Simulation summary

1. Sc₂Au₂CuAg in I4/mmm, #139: LDA (VWN) (remark: doubtful: it includes the strain energy of another functional's geometry) excess enthalpy over a mechanical mixture of P4/mmm ScAuAg and P4/mmm ScAuCu 13.35 meV atom⁻¹